Simulation summary

Crystal, System, Theory, Remark, "Infrared intensity (per cell, field normal to the surface) [km/mol]"
amorphous SiO2 surface with 4.1 OH groups per nm², "band of the bend of OH bonded to Si (mixed with the Si-O stretch of OH bonded to Si; the 3rd highest in wavenumber of 3 such; one mode per cell) at the reacting site after the step O-H* + SiMe3(NC4H8) → O-SiMe2(NC4H8)* + CH4, computational cell 1.5 nm² in area", r²SCAN+rVV10, "not checked against measurements; one small patch, and a learned potential made the glass; the product may have lower forms", 2.3